First-principles data

AsBr2SbSr4 (space group I-4m2)
functional: r2SCANh
remark: doubtful: it includes the strain energy of another functional's geometry
energy of mixing from Sr2SbBr and Sr2AsBr in the I41/amd structure: 7.498 meV/atom

BiCa2OSbSr2 (space group I4mm)
functional: r²SCAN
formation energy: -1.8 eV/atom

Au2In2SbSn (space group P-4m2)
functional: r²SCAN
density of states within about 0.4 eV of the Fermi level: 0.381 states/eV per atom

Rb2Se4SrZn2 (space group C2/m)
functional: HLE16
mean electron effective mass: 0.39 m_e

As2LaNiRu (space group P4/nmm), (100) facet, 8.5 Å film
functional: r²SCAN
surface energy: 1.3 J/m2

B3V (space group C2/m), (001) facet, 16.5 Å film
functional: mBEEF
density of states within about 0.2 eV of the Fermi level: 0.370 states/eV per atom

Br3CsIn (space group Fm-3m), (110) facet, 8.0 Å film
functional: HSE06
theoretical band gap: 2.7 eV

Ag2AlTe3 (space group Cc), Sb on the Te site (Sb_{Te}) (site 3 of 3), 1 in 18
functional: r²SCAN
remark: doubtful: the cells may differ in a second way, such as a distortion that only some of them made, so their differences needn't come from the stated change
mean distance from the doped site to its 4 nearest neighbours: 2.771 Å
change in volume per atom: -4.078 %